[DFT-r2SCAN] ScYO3 [R-3, rhombohedral], neutral scandium vacancy, 40-atom cell, from the pure elements: formation energy = 14.3 eV
[DFT-HSE06] AgRh2Hf [P4/mmm, tetragonal], neutral silver vacancy, 32-atom cell, from the pure elements (remark: doubtful: it includes the strain energy of another functional's geometry): formation energy = 1.9 eV
[MACE-MPA-0 (machine-learned potential)] Sn2F3Cl [P2_13, cubic], neutral chlorine self-interstitial, 24-atom cell, from the pure elements: formation energy = -0.3 eV
[DFT-PBEsol] PtNaCsAs2 [C2/c, monoclinic], neutral sodium vacancy, 30-atom cell, from the pure elements: formation energy = 1.2 eV
[PET-MAD-S 1.6 (machine-learned potential)] In3Mg2 [R-3m, rhombohedral], neutral indium vacancy (next to 9 In and 3 Mg), 35-atom cell, In-rich (remark: doubtful: it relaxed to a cell whose proportions differ from the given one's by over 8%): formation energy = 0.5 eV
[DFT-PBEsol] Sn6GeSi5 [Pm, monoclinic], neutral fluorine interstitial, 24-atom cell, from the pure elements: formation energy = -2.2 eV
[DFT-HSE06] VTiCSi [Pmm2, orthorhombic], neutral vanadium vacancy (12-fold site), 32-atom cell, from the pure elements (remark: doubtful: it includes the strain energy of another functional's geometry): formation energy = 2.9 eV
[DFT-PBEsol] CsRbPdS2 [Imm2], neutral Pd vacancy, 35-atom cell, from the pure elements: formation energy = 2.8 eV
[mBEEF] Al5RuTaTi [P4/mmm, tetragonal], neutral ruthenium vacancy, 32-atom cell, from the pure elements (remark: doubtful: it includes the strain energy of another functional's geometry): formation energy = 1.4 eV
[r2SCAN+SOC] Pb2AsI [R3m], neutral I vacancy, 28-atom cell, from the pure elements (remark: doubtful: it includes the strain energy of another functional's geometry): formation energy = 1.9 eV
[DFT-r2SCAN] Ti2HfSiO8 [Cmm2, orthorhombic], neutral antisite hafnium on the titanium sublattice (site 1 of 2), 48-atom cell, from the pure elements: formation energy = -1.1 eV
[MACE-MPA-0 (machine-learned potential)] AlAu2Mn [P4/mmm, tetragonal], neutral gold vacancy, 32-atom cell, from the pure elements (remark: not the ground state): formation energy = 0.8 eV
[DFT-PBEsol] Fe6ZrGe6 [P6/mmm, hexagonal], neutral germanium vacancy (site 2 of 3), 39-atom cell, from the pure elements (remark: not the ground state): formation energy = 2.0 eV
[DFT-PBEsol] AlCo6Ge [P4/mmm, tetragonal], neutral antisite aluminum on the cobalt sublattice (site 3 of 3), 32-atom cell, from the pure elements: formation energy = 0.4 eV
[PET-MAD-S 1.6 (machine-learned potential)] TaZrK2O6 [Fm-3m, cubic], neutral potassium vacancy, 30-atom cell, from the pure elements: formation energy = 5.3 eV
[r2SCAN+rVV10] Ni3Mg [P-4m2, tetragonal], neutral nickel vacancy (16-fold site), 24-atom cell, Mg-rich: formation energy = 1.0 eV